Calculated properties

Task: estimate the rev-vdW-DF2 result for OH/TiN(111) (Ti-terminated, clean) (1.08 intact molecules per nm²) (remark: at best metastable, as a reacted form is lower in r2SCAN+rVV10).
Answer: shortest adsorbate–surface O–Ti distance 2.13 Å